DFT results

We ran RPBE//r2SCAN+rVV10 on the reaction SiMe2(C2H4CF3)(NMe2) → SiMe2(C2H4CF3)* + NMe2* (SiMe2(C2H4CF3)(NMe2) = (dimethylamino)dimethyl(3,3,3-trifluoropropyl)silane) on bare Ru(0001) (1.01 nm² cell) (remark: not checked against measurements) and found that its reaction energy to the adsorbed products relative to the separated reactants (annealed surface) is 0.49 eV.

We ran r2SCAN+rVV10//rev-vdW-DF2 on surface decomposition of SiF2* to SiF* + F* on the Si termination of tetragonal-phase MoSi2(112) (remark: not checked against measurements; the surface itself rearranges) and found that its energy of reaction with all species adsorbed separately is -0.14 eV.

We ran rev-vdW-DF2//r2SCAN+rVV10 on the reaction O-SiH2I* + H → O-SiHI* + H2 (hydrogen abstraction by a radical; following O-H* + SiH2I2 → O-SiH2I* + HI; the grafted Si is bonded to one O of the surface) on hydroxylated α-cristobalite SiO2(101) (single silanols, 4.9 OH/nm²) (slab area 1.63 nm² per cell) (remark: not checked against measurements) and found that its reaction energy from separated reactants to separated products is -0.90 eV, its reaction energy ΔE_r before product desorption, referenced to the separated reactants is -1.00 eV and its desorption energy E_des of the gaseous product is 0.09 eV.

When the reaction Si(CH3)3(OC(CF3)(CHC(CF3)(O)))* → Si(CH3)2(OC(CF3)(CHC(CF3)(O)))* + CH3* on Ir(111) is calculated with r2SCAN+rVV10//rev-vdW-DF2 (remark: not checked against measurements), the energy of reaction with all species adsorbed separately is -0.86 eV.